Calculated properties

Compound, Symmetry, System, Theory, Remark, Result
(0001) face of beta-Si3N4 bearing 6.0 NH2 and 6.0 NH species per square nanometre, -, "Si atom (in H8NSi3; bonded to 3 H and N; one of 2 alike) of the adsorbed product of the step N-H* + SiH3(NSi2H6) → N-SiH2(NSi2H6)* + H2, adsorbate coverage of 0.67 per nm²", r2SCAN on r2SCAN+rVV10 geometries, the product may have lower forms, "Bader charge on Si in the ground state 2.74 e; Q_Bader of Si (final state, incl. core-hole charge) 2.06 e; adsorbate Bader electron gain in the core-hole state (overstates charge transfer) 0.10; initial-state ΔBE(Si 2p3/2) range across like atoms (max − min) 0.10 eV"
tetragonal (P42/nmc) ZrO2 with Al on 6.25% of the cation sites and H on 3.12% of the anion sites, -, "stress-free, one quasi-random Zr30Al2O62H2 cell", DFT-PBEsol, not checked against measurements, orientationally averaged ε∞ 5.47
SiH3CH3 adsorbed on Si-terminated IrSi(011) (axes b < a < c) precovered with 4.4 PF3 per nm², -, lateral cell area: 1.57 nm², rev-vdW-DF2, -, intramolecular C–H bond length of the adsorbed species 1.10 Å; intramolecular C–Si bond length of the adsorbed species 1.88 Å; intramolecular Si–H bond length of the adsorbed species 1.49 Å
"Si(100)-(2×1), with one OH and one H on each dimer, and every OH on the same side of the row", -, "Co atom (in C3HCoNO4; bonded to 3 C and N, and to Si of the surface) of reacted Co(CO)3(NO) (turned into C3HCoNO4 (with H from the slab, on Si)), coverage 0.85 per nm²", r2SCAN ΔSCF on r2SCAN+rVV10 geometries, "its lab check passed, but had no case like this; the surface is metastable, as it has a lower form; its calibration, in a metal, may not carry over; other products may be lower; less sure for a transition metal in a compound", "Co 2p3/2 core-level binding energy (CLBE, from the surface's pre-adsorption vacuum level, aligned to one measured peak) 784.73 eV"
reaction MoO2(acac)2* → MoO2(CH3C(O)CC(CH3)O)(acac)* + H* on Mo(110) precovered with 5.7 CH3 per nm², -, "1.75 nm² cell, acac: acetylacetonate", harmonic transition-state theory on optB88-vdW//rev-vdW-DF2, "the same calculation in rev-vdW-DF2 missed its lab check on clean surfaces' barriers; may be too fast, as any rise to the separated fragments isn't counted", "log10 of the forward rate constant in s⁻¹ at 200 °C 6.9; log10 of the forward rate constant in s⁻¹ at 300 °C 8.0; log10 of the forward rate constant in s⁻¹ at 400 °C 8.8; log10 γ (reaction probability per gas-phase collision with the surface, no blocking by the layer, 300 °C) 0.0"
amorphous indium-zinc oxide (2:1 In:Zn), -, "In atom (bonded to 6 O at 2.17 to 2.42 Å), quenched sample no. 7, free of defects", LAK on r2SCAN geometries, "such values missed their lab check, which had only other elements; a learned potential made the glass", ¹¹⁵In C_Q -152 MHz
"HNMe2 adsorbed on Ge(110), with one H on each top Ge atom", -, "coverage 0.74 per nm², intact", r2SCAN+rVV10, -, surface deformation energy 0.02 eV; ΔE_def of the adsorbate 0.00 eV; interaction energy of the deformed adsorbate and surface -0.34 eV; nonlocal dispersion contribution to the adsorption energy -0.18 eV
bare Rh(111) surface, -, "C atom (in CH3; bonded to 3 H, and to 3 Rh of the surface) of the adsorbed product of the step NMe2* → NMe* + CH3* (earlier: NMe2 is adsorbed alone), adsorbate coverage of 1.01 per nm²", r2SCAN ΔSCF on r2SCAN+rVV10 geometries, not checked against measurements; the product may have lower forms, "core-level C 1s binding-energy shift (relative to C bonded to 3 H and N in gaseous HNMe2, after adding the adsorbate-free surface's work function) -2.23 eV; initial-state part of the C 1s shift (relative to C bonded to 3 H and N in gaseous HNMe2, after adding the adsorbate-free surface's work function) 1.67 eV; final-state (screening) part of the C 1s shift (relative to C bonded to 3 H and N in gaseous HNMe2, after adding the adsorbate-free surface's work function) -3.90 eV"
acetylacetonate loss Ir(acac)(CO)2* → Ir(CO)2* + acac* over Ir(111) carrying a preadsorbed Al layer of 11.2 per nm², -, "1.61 nm² cell, acac: acetylacetonate", r2SCAN+rVV10//rev-vdW-DF2, "the same calculation in rev-vdW-DF2 missed its lab check on clean surfaces' barriers; the surface itself rearranges; the layer rearranges into a higher form than its reference, and a lower one may exist; the search may have missed a lower arrangement of the layer; no saddle was found on the path; it binds differently on the clean surface", "change in peak energy of the proposed reaction pathway from the clean surface, both referenced to the gas phase -1.90 eV"
clean rutile-type GeO2(110), -, "etch step *GeCl2 + HCl(g) → *GeCl2-Cl + H (on 1 O) (HCl splitting its H-Cl bond; once the site has reacted with 2 HCl), 1.07 nm² slab model", RPBE//r2SCAN+rVV10, not checked against measurements; other bonds change too; sensitive to the slab's thickness, product energy relative to the separated reactants -0.44 eV
a-In–Ga–Zn–O with cation ratio In:Ga:Zn = 1:1:2, -, "Zn atom (bonded to 5 O; 3.57 Å from the defect) at interstitial H (charge -1; as H on metal; nearest metals Zn at 1.8 Å, Zn at 1.8 Å, Zn at 2.5 Å, Zn at 2.7 Å and In at 3.0 Å)", DFT (r2SCAN), such values missed their lab check; a learned potential made the glass; usually not the lowest form at this charge, ⁶⁷Zn quadrupolar coupling constant C_Q -22.3 MHz; ηQ 0.61
amorphous indium-zinc oxide (5:1 In:Zn), -, "O atom (bonded to 3 In and 1 Zn; 3.68 Å from the defect) at interstitial H (charge -1; as a hydroxyl; nearest metals In at 2.6 Å, In at 2.8 Å, In at 2.8 Å, In at 2.8 Å and In at 2.8 Å)", DFT (r2SCAN), "such values missed their lab check; a learned potential made the glass; it may ionize in a larger cell; metals trap two of the electrons, and in HSE06 such forms are almost never as stable as charge +1; includes a lasting rearrangement of the glass", NQCC C_Q for ¹⁷O -2.40 MHz; ηQ 0.88
Co, P63/mmc, "free-standing 2.38 nm thick (0001) film, 12 atomic layers", RPBE on rescaled PBEsol geometries, this method missed its lab check on elements' work functions, WF 4.73 eV
"fluorinated monoclinic ZrO2(001), with 7.5 bridging F per nm²", -, "etch step HF(g) → F (on 1 Zr) + H (on 1 O) (HF splitting its H-F bond, starting over Zr and O), 1.07 nm² slab model", r2SCAN+rVV10, not checked against measurements; no saddle was found, reaction barrier relative to the initial structure of the pathway 0.00 eV
amorphous gallium-zinc oxide (1:1 Ga:Zn), -, "O atom (bonded to 1 Ga and 3 Zn; 3.87 Å from the defect) at an O vacancy holding one H (charge +1; as H on metal; the missing O was bonded to 2 Ga and 1 Zn; nearest metals Ga at 1.5 Å, Ga at 2.1 Å, Zn at 2.3 Å, Ga at 3.3 Å and Ga at 3.4 Å)", DFT (r2SCAN), "not checked against measurements; a learned potential made the glass; without the cell's charged background, about 0.2 eV higher per unit of positive charge; with the core hole its sign may differ", initial-state oxygen 1s core-electron binding energy minus its mean value in the film without defects 0.58 eV; initial-state O 1s core-level shift (CLS) from the same atom's binding energy in the pristine structure -0.03 eV
Ir_i in amorphous Si4O5N2, -, average of the lowest-energy sites of the cells, DD-PBE0 on r2SCAN geometries, not checked against measurements; a learned potential made the glass, trap level Et − Ev (+3/+2) 0.83 eV; trap level Et − Ev (+2/+1) 1.75 eV; trap level Et − Ev (+1/0) 2.92 eV; acceptor ionization energy (0/-1) 4.59 eV
a-In–Ga–Zn–O with cation ratio In:Ga:Zn = 3:2:1, -, "O atom (bonded to 2 Ga and 1 Zn; 3.67 Å from the defect) at interstitial H (charge +1; as a hydroxyl; nearest metals Ga at 2.4 Å, Zn at 2.5 Å, Ga at 2.8 Å, Zn at 2.9 Å and Ga at 3.1 Å)", HSE06 on r2SCAN geometries, such values missed their lab check; a learned potential made the glass, NQCC C_Q for ¹⁷O 5.65 MHz
atomic Cl adsorbed on Ni/Si-terminated NiSi(111) precovered with 0.6 iPr-dad per nm², -, "1.54 nm² cell, iPr-dad: 1,4-diisopropyl-1,4-diazabutadiene", optB88-vdW//rev-vdW-DF2, the same calculation in rev-vdW-DF2 missed its lab check on clean surfaces; the clean surface's cell may differ in width, coverage-induced change in adsorption energy from the clean surface (positive if weaker) -0.08 eV
intermediate in the aqueous cleavage of the Si-O bond of Si(SiH3)3-OH (a cluster model of silicon) by acid hydrolysis with H3O⁺, -, "3 further explicit waters, etchant at 1 mol/L, associative path; at this point: adduct", ωB97M-V/SMD//B3LYP-D4, -, Wiberg index of the scissile Si–O bond to the leaving group 0.27; IAO net charge q(Si) of the central atom 0.37 e; IAO atomic charge on the departing O atom -0.72 e
V_O near the orthorhombic HfO2(100)/amorphous SiO2 interface, -, "1.8 Å into the orthorhombic HfO2 from interface 1, total charge +1, reaction: H in the O vacancy → the vacancy + H on a nearby anion", DFT (r2SCAN), one path at one site in one model; not checked against measurements, barrier for the forward reaction 3.15 eV; backward barrier 0.24 eV; energy of the final state relative to the initial state 2.91 eV
clean GaAs(110) surface under +3.0% in-plane strain, -, "reaction Ga(CH3)3(g) → Ga(CH3)2* + CH3* (dissociative adsorption; Ga(CH3)2 goes to the As atom and CH3 to the Ga atom) at two bonded surface atoms (bare Ga and bare As), lateral cell area of 1.44 nm²", ωB97M-V//r2SCAN+rVV10, not checked against measurements, adsorption energy of the reactant before it reacts (negative values mean binding) -0.95 eV; reaction energy from separated reactants to product -1.53 eV
ordered Hf0.5Zr0.5O2, "Pc, monoclinic", "complex of Si at the Hf position and N at the O position, polar orthorhombic phase, Hf and Zr in alternate (001) planes, charge +2, spin 1/2, on the O site with 2 Hf and 2 Zr at a mean 2.19 Å, about C1 symmetry, nucleus: O with 1 Si at 1.64 Å, 1 Hf at 2.16 Å and 1 Zr at 2.41 Å, 2.54 Å from the atom with the most spin", r2SCAN on HSE06 geometries, -, ¹⁷O NQCC -3.73 MHz; local spin population from Voronoi analysis 0.018 electrons
amorphous HfF4, -, "reaction Hf* + 4 F* + 2 H(Me2amd)(g) → Hf vacancy + HfF2(Me2amd)2(g) + 2 HF(g) (Me2amd = N,N'-dimethylacetamidinate) at a top Hf atom (originally bonded to 6 F), A = 1.39 nm² per surface cell", ωB97M-V//r2SCAN+rVV10, r2SCAN+rVV10 missed its lab check on which materials etch; one site of one small amorphous model, net reaction energy per atom removed 3.58 eV
CMo2, "Pbcn, orthorhombic", Ga interstitial defect, RPBE on r2SCAN geometries, not checked against measurements, solution energy of Ga relative to bulk Ga 4.63 eV
BMe3 adsorbed on bare monoclinic HfO2(-111), -, associative (non-dissociative) adsorption at 0.76 nm⁻², HSE06-D3//r2SCAN+rVV10, not checked against measurements, "electronic adsorption energy ΔE_ads, exothermic negative -1.50 eV"
amorphous indium-zinc oxide (1:5 In:Zn), -, "Zn atom (neighbours O at 1.91, 1.93 and 1.98 Å; H at 1.80 Å; nearest metal Zn at 2.75 Å; 1.8 Å from the defect) at an O vacancy holding two H (charge +2; as one H on metal and a hydroxyl; the missing O was bonded to 4 Zn; nearest metals Zn at 1.7 Å, Zn at 2.0 Å, Zn at 2.2 Å, Zn at 2.6 Å and In at 3.1 Å)", LAK on r2SCAN geometries, such values missed their lab check; a learned potential made the glass; includes a lasting rearrangement of the glass, ⁶⁷Zn quadrupolar coupling constant C_Q 22.8 MHz; ηQ 0.17
the gas-phase protolysis RhF6 + HCl → RhClF5 + HF, -, -, PW6B95-D3(BJ)//ωB97X-D3(BJ), the same calculation in ωB97M-V missed its lab check on transition metals' reaction enthalpies, enthalpy change of the reaction at 298 K -46.8 kJ/mol
gas-phase dissociative electron attachment e⁻ + GaMe3(OMe2) → GaMe2(OMe2)⁻ (as loosely held pieces) + CH3, -, -, CCSD(T)//ωB97X-D3(BJ), not checked against measurements, thermodynamic energy threshold E_thr at 0 K 2.59 eV
gaseous Sn(OEt)4, -, name: tetraethoxotin, ωB97M-V without VV10//ωB97X-D3(BJ), not checked against measurements, electronic contribution to the mean static polarizability 22.4 Å³
PdSi, Pnma, "free-standing 0.93 nm diameter [001] nanowire, 28 atoms per repeat, as Pd14Si14, 300 K, current along the wire", DFT (r2SCAN), not checked against measurements; partly reconstructed from the ideal cut, ballistic conductance 1.99 G₀; ballistic conductance normalised to cross-sectional area 0.229 ×10¹⁵ S/m²; Sharvin conductance per unit area relative to the bulk value 0.500; σ/σ_bulk in the constant relaxation time approximation with τ = τ_bulk 0.222
Cu2O, "Pn-3m, cubic", "complex of a H interstitial defect and a vacant Cu site, charge 0, C3v symmetry, local vibrational mode: the 2nd highest of 5, a bend or wag of H across its bond to O, 2-fold degenerate", PBEsol at r2SCAN's lattice, may depend on the cell's size and k-points, harm. freq. 1169 1/cm
N3Nb4, "I4/mmm, tetragonal", "vacancy-assisted Hf migration, occupying the Nb lattice site, associated with a missing Nb atom", DFT (r2SCAN), -, "net atomic charge of Hf from Bader analysis, lowest-energy state 1.89 e; magnetic moment of Hf in the lowest-energy state 0 μB; ground-state relaxation volume -1.3 Å³; d_min(Hf-N) in the lowest-energy configuration 2.19 Å"